First-principles data

Compound & Symmetry & Theory & Magnetic moment [μB per atom] \\
\hline
tetragonal CsAu₂In₂ & I4/mmm & r2SCAN meta-GGA & 0.00 \\